DFT results

When a substitutional Ag impurity at the Hf site in baddeleyite-type hafnium oxide (N↑ − N↓ equivalent to 0 μB at q = +1 and 1 μB at q = 0) is calculated with DD-r2SCAN + one-dimensional multiphonon theory with HSE06 coupling (remark: one charge is never the lowest (negative U); the carrier changes its orbital on the way; one vibration describes it poorly; the host also self-traps holes; from an extrapolated curve; such values missed their lab check badly, and real capture can be far faster), the hole trapping cross-section at 300 K, direct multiphonon mechanism, trap charge 0 before capture is 8.9e-22 cm².